DFT results

Formula; Symmetry; Case; Method; Remark; Result; experiment
NbW2MoS8; Pmm2; -; PBE+D3(BJ); -; longest Mo bond length in the first coordination shell 2.416 Å; -
ordered SnSe₀.₇₅S₀.₂₅Te; -; isolated sheet, under an in-plane biaxial strain of +1%; r2SCAN+D3(BJ); -; theoretical Eg 0.00 eV; -
AsGa₆P₅; P3m1; -; AM05; doubtful: it includes the strain energy of another functional's geometry; formation enthalpy -0.39 eV per atom; -
KCrGeO4; P213; -; PBE+U; -; largest atomic spin magnetic moment 2.850 Bohr magnetons; -
CdZn3S4; P3m1; +1% biaxial strain in the (0001) plane; GGA-PBEsol; -; "directionally averaged hole effective mass (harmonic mean) 0.458 m0; strain-induced change in total energy 1.512 meV per atom; average in-plane stress (σxx + σyy)/2 (tensile > 0) 1.303 GPa"; -
c-BP; -; -; r²SCAN; -; effective mass of electrons 0.30 m0; electron mass 0.67 m_e (zincblende, 300 K)
ordered W₀.₂₅Mo₀.₇₅S₂; Imm2; ε_biax = +1.6% in the (010) plane; PBE+D3(BJ); -; "longest S bond length in the first coordination shell 2.419 Å; lattice strain Δd/d0 of the (010) planes -0.518 %"; -
Co₄MoTi; Pmma; -; PET-OMat-S (machine-learned potential); -; incompressibility 189 GPa; -
ordered CuGa₀.₅In₀.₅O₂; P-3m1; -; GGA-PBEsol; doubtful; directionally averaged hole effective mass (harmonic mean) 2.916 m0; -
Co₂MgO₃; P3m1; -; AM05+U; -; magnetic moment per atom 1.00 μB/atom; -
MoS₈TaW₂; Pmm2; [100], [001] shear strain component = +4.5%; r2SCAN+D3(BJ); -; "mean nearest-neighbour (NN) spacing 2.398 Å; distance from tantalum to the closest atom in its first coordination shell 2.416 Å; longest Ta bond length in the first coordination shell 2.451 Å"; -
CaHfO₆PbTi; I-4; ε_biax = +2% in the (110) plane; GGA-PBE; -; V/N 13.2 Å3/atom; -
wurtzite InP; P6₃mc; -; r²SCAN; doubtful: it includes the strain energy of another functional's geometry; E − EZB 5.30 meV per atom; -
PtSe₄Sn; -; isolated sheet; HSEsol; -; CBM depth below vacuum 4.56 eV; -
MoReS₈Ta₂; Cm; ε_biax = +2.4% in the (100) plane; PBE+D3(BJ); -; theoretical Eg 0.00 eV; -
ordered Cd₀.₅Zn₀.₅Cl₂; I-4; ε_biax = -1.5% in the (100) plane; GGA-PBEsol; -; effective mass of electrons 0.45 m0; -
ordered GeS₀.₂₅Se₁.₇₅; Pm; -; r2SCAN+D3(BJ); -; formation enthalpy -0.19 eV per atom; -
Ge3Hf3N8; P-6; +2% biaxial strain in the (0001) plane; HSE; -; theoretical Eg 2.83 eV; -
ordered K₁.₅Na₀.₅TeO₃; P-3; ε_biax = -3.6% in the (0001) plane; PBE+D3(BJ); -; directionally averaged hole effective mass (harmonic mean) 2.110 m0; -
InN₄Sc₂Y; P4mm; -; GGA-PBE; -; "directionally averaged hole effective mass (harmonic mean) 0.385 m0; G_VRH 110.7 GPa; modulus of elasticity (Hill average) 271.9 GPa; elastic tensor component C11 345.3 GPa; elastic tensor component C12 65.62 GPa"; -
CSi₃; P3m1; ε_biax = +2.4% in the (0001) plane; Tersoff (force field); -; V/N 15.5 Å3/atom; -
Co₈Fe₃Si₅; Pm-3m; -; GGA-PBE; -; V/N 11.0 Å3/atom; -
As₅Ga₃In₃N; Pm; uniaxial strain ∥ [001]: -0.8%; PBE+D3(BJ); -; theoretical Eg 0.00 eV; -
As₂F₂SbTa; P-6m2; -; PBE+D3(BJ); -; formation enthalpy -0.76 eV per atom; -
Mn₂O₆SnZr; R3; -; MACE-MPA-0 (machine-learned potential); -; "G_VRH 63.18 GPa; modulus of elasticity (Hill average) 168.3 GPa; elastic tensor component C11 273.6 GPa; elastic tensor component C12 142.9 GPa; elastic tensor component C13 119.7 GPa; elastic tensor component C33 212.4 GPa"; -
B5P3N2; R3m; -; r²SCAN; -; directionally averaged hole effective mass (harmonic mean) 0.312 m0; -
CdZnSe2; Pmc21; -; GGA-PBE; -; "G_VRH 19.32 GPa; modulus of elasticity (Hill average) 51.36 GPa; Poisson's ratio (Voigt–Reuss–Hill average) 0.329; longitudinal wave speed cL in a polycrystal 3.804 km s⁻¹; transverse sound velocity vt of the polycrystalline aggregate 1.919 km s⁻¹"; -
buetschliite (C₂CaK₂O₆); -; uniaxial strain ∥ [1-100]: +3%; HSE06@PBE; -; theoretical Eg 6.43 eV; -
In2GaAlO6; R3; -; GGA-PBE; -; formation enthalpy -1.92 eV per atom; -
PbSn3O4; -; sheet; LDA; doubtful; CBM depth below vacuum 2.47 eV; -
C₅Sn₃; -; isolated sheet; GGA-PBE; -; "mean nearest-neighbour (NN) spacing 1.718 Å; distance between the outermost atomic planes 3.817 Å; cell parameter a 3.414 Å; lattice parameter b 5.984 Å; average distance from the Sn site to its first coordination shell 2.195 Å"; -
Sr3PCl3; Pm-3m; -; GGA-PBEsol; -; directionally averaged hole effective mass (harmonic mean) 0.394 m0; -